Simulation summary

- InGaZnO₄ in a low-density amorphous state at 5.24 g/cm³, Zn atom (bonded to 4 O; 3.70 Å from the defect) at interstitial H (charge -1; as H on metal; nearest metals Zn at 1.7 Å, Zn at 1.8 Å, In at 3.1 Å, In at 3.4 Å and Zn at 3.7 Å): r2SCAN meta-GGA (remark: not checked against measurements; a learned potential made the glass; the structure isn't a minimum in HSE06; usually not the lowest form at this charge; includes a lasting rearrangement of the glass; without the cell's charged background, about 0.2 eV higher per unit of positive charge; with the core hole its sign may differ) Zn 1s BE shift (initial state only) vs. mean Zn BE of the defect-free film -0.39 eV, initial-state Zn 1s core-level shift (CLS) from the same atom's binding energy in the pristine structure 0.18 eV